crystal  space group  system  functional  remark  result
Ag3Sn5  Pmmm  -  vdW-DF3-opt2  doubtful  density of states within about 0.2 eV of the Fermi energy 0.336 states/eV per atom
monoclinic Cu7InO4  No. 12  -  PBEsol  doubtful: the gap is so narrow that the bands may be inverted  electron effective mass 0.14 m₀
Sn2GeSi  I-42d  -  PBEsol  -  mean atomic volume 27.7 Å³ per atom
Ni3Au2CuSn2  Pm  -1.2% uniaxial strain along [100]  optPBE-vdW  -  calculated band gap 0.00 eV